Calculated properties

We ran r2SCAN+rVV10 on Sc2NiRuGa2 in Pmma (2/2 superlattice) and found that its energy of formation is -0.63 eV/atom.
When Ag3Pt in Pm-3m is calculated with mBEEF (remark: doubtful: it includes the strain energy of another functional's geometry), the energy of formation is 0.04 eV/atom.
When CdZr3 in I4/mmm is calculated with r2SCAN, the energy of formation is -0.08 eV/atom.
When CdZn2BiSb in P-3m1 (2/2 superlattice) is calculated with r2SCAN-L (remark: doubtful: it includes the strain energy of another functional's geometry), the energy of formation is 0.04 eV/atom.
We ran PBEsol on KGaS2 in C2 and found that its energy of formation is -1.00 eV/atom.
We ran r2SCAN on MoPdNi2Ge2 in P4mm and found that its energy of formation is -0.23 eV/atom.
We ran r2SCAN on MgZn3Hg2S2Se4 in Cm and found that its energy of formation is -0.76 eV/atom.
When LiTlCl4 in C2/m is calculated with LDA, the energy of formation is -1.31 eV/atom.
When NiIr2Si2 in P-3m1 is calculated with AM05, the energy of formation is -0.62 eV/atom.
We ran PBEsol on Cr2Co2SiGe in P-6m2 (1/1 superlattice) and found that its energy of formation is -0.24 eV/atom.
We ran r2SCAN on Hf2Sc2IrNi2Zn in R-3m (2/2 superlattice) and found that its energy of formation is -0.61 eV/atom.
We ran LDA on Cd4Ag in I4/m (remark: doubtful: it includes the strain energy of another functional's geometry) and found that its energy of formation is 0.03 eV/atom.
When LaYIr2AlGa2 in Cm (2/2 superlattice) is calculated with HSE06 (remark: doubtful: it includes the strain energy of another functional's geometry), the energy of formation is -0.90 eV/atom.
When Ca2MgBeSb2H2 in P3m1 (2 + 2 superlattice) is calculated with PBEsol, the energy of formation is -0.54 eV/atom.
We ran LDA on Zr2TaVN2 in P4mm (remark: doubtful: it includes the strain energy of another functional's geometry) and found that its energy of formation is -1.60 eV/atom.
When WMoRuRh in P4/mmm (2 + 2 superlattice) is calculated with LDA (remark: doubtful: it includes the strain energy of another functional's geometry), the energy of formation is -0.06 eV/atom.
We ran PET-OMat-S (machine-learned potential) on Zr2Si in I4/mcm and found that its energy of formation is -0.79 eV/atom. In experiments on it, the formation enthalpy is -210 kJ/mol (298 K).
When CaRu2Ni3 in P6/mmm is calculated with r2SCAN, the energy of formation is 0.11 eV/atom.
When wolframite-type InVO4 is calculated with PBEsol, the energy of formation is -2.08 eV/atom.
When TiVB2 in C2/m (2/2 superlattice) is calculated with RPA@r2SCAN, the energy of formation is -0.83 eV/atom.
When ReTe2 in P63/mmc is calculated with r2SCAN+rVV10, the energy of formation is 0.16 eV/atom.
When AuPO2 in Pm is calculated with LDA (remark: doubtful: it relaxed to a cell whose proportions differ from the given one's by over 8%), the energy of formation is -1.32 eV/atom.
When La2CoPdGe4Si2 in P4mm (2/2 superlattice) is calculated with HSE06 (remark: doubtful: it includes the strain energy of another functional's geometry), the energy of formation is -0.65 eV/atom.
When Ag4Au2InSn in P3m1 (2/2 superlattice) is calculated with TPSS, the energy of formation is 0.02 eV/atom.
When Mg2SnGeO6 in C2/m (1/1 superlattice) is calculated with MS0, the energy of formation is -2.15 eV/atom.
When NiZnGa in P42/mmc is calculated with PBEsol, the energy of formation is -0.29 eV/atom.
We ran LDA on Hg3S2Se in Cc (remark: doubtful: it includes the strain energy of another functional's geometry) and found that its energy of formation is -0.30 eV/atom.
We ran r2SCAN on Sc3PS2 in Immm and found that its energy of formation is -2.03 eV/atom.
When cubic antiperovskite Sr3SiO in Pm-3m is calculated with MACE-MPA-0 (machine-learned potential), the energy of formation is -1.35 eV/atom.
When Mn2Co4SiGe in P4/nmm (2/2 superlattice) is calculated with PBEsol, the energy of formation is -0.38 eV/atom.
When Ta2WAl in P4/mmm is calculated with r2SCAN, the energy of formation is -0.15 eV/atom.
We ran BEEF-vdW on Nb2MoCu in P4/mmm and found that its energy of formation is 0.02 eV/atom.